First-principles data

| Compound | Space group | System | Theory | Remark | Result |
|---|---|---|---|---|---|
| RhAl | Pm-3m | freestanding (110) thin film (t = 0.42 nm), 2 ML thick | PBEsol + non-self-consistent spin-orbit coupling on rescaled r2SCAN geometries | - | g(EF), electronic density of states per atom at the Fermi level 0.538 states/(eV atom) |
| Al3V | I4/mmm | random substitution of aluminum by vanadium, D022 structure, 6.2 per 100 lattice sites, or 8% of the Al sites, begun with parallel moments | LDA on PBEsol geometries | - | g(EF), electronic density of states per atom at the Fermi level 0.45 states/(eV atom) |
| CoSi | P213 | free-standing 0.59 nm diameter [111] nanowire, 20 atoms per repeat, as Co10Si10 | PBEsol on rescaled r2SCAN geometries | a lower magnetic state may have been missed | g(EF), electronic density of states per atom at the Fermi level 1.25 states/(eV atom) |
| Cu | Fm-3m | free-standing 3.92 nm thick (111) film, 19 atomic layers | DFT-r2SCAN | - | g(EF), electronic density of states per atom at the Fermi level 0.288 states/(eV atom) |
| Al3Lu | Pm-3m | randomly placed Al vacancies, 5.8 per 100 lattice sites, or 8% of the Al sites | DFT-PBEsol | - | g(EF), electronic density of states per atom at the Fermi level 0.35 states/(eV atom) |
| Ta | Im-3m | free-standing 0.79 nm diameter [100] nanowire, 9 atoms per repeat | PBEsol on rescaled r2SCAN geometries | functionals differ widely on its moments; its moments gain little, and may vanish with more k-points | g(EF), electronic density of states per atom at the Fermi level 1.43 states/(eV atom) |
| TaC | Fm-3m | chlorine atoms randomly occupying carbon lattice sites, c = 2.9/100 per lattice site, or 6% relative to C sites only | DFT-PBEsol | - | g(EF), electronic density of states per atom at the Fermi level 0.34 states/(eV atom) |
| Nb | Im-3m | freestanding (111) thin film (t = 1.15 nm), 12 ML thick | DFT-r2SCAN | magnetic here, unlike the bulk, perhaps spuriously; functionals differ widely on its moments | g(EF), electronic density of states per atom at the Fermi level 0.874 states/(eV atom) |
| Os | P63/mmc | free-standing 1.53 nm diameter [2-1-10] nanowire, 36 atoms per repeat | DFT-r2SCAN | - | g(EF), electronic density of states per atom at the Fermi level 1.06 states/(eV atom) |
| Mo | Im-3m | free-standing 0.63 nm thick (100) film, 4 atomic layers, with 10.1 F atoms/nm² adsorbed in an ordered layer on the top face | PBEsol on rescaled r2SCAN geometries | - | N(EF) per atom of the conductor 0.656 states/(eV atom) |
| Mo3Si | Pm-3n | molybdenum atoms randomly occupying silicon lattice sites, c = 12.0/100 per lattice site, or 48% relative to Si sites only | DFT-PBEsol | - | g(EF), electronic density of states per atom at the Fermi level 0.64 states/(eV atom) |
| WSi2 | I4/mmm | randomly placed P atoms on Si sites, 5.8 per 100 lattice sites, or 9% of the Si sites | DFT-PBEsol | - | g(EF), electronic density of states per atom at the Fermi level 0.18 states/(eV atom) |